{"formula": "TiW3", "sg": "#40", "xc": "GGA-PBE", "cell volume per atom [Å³/atom]": 16}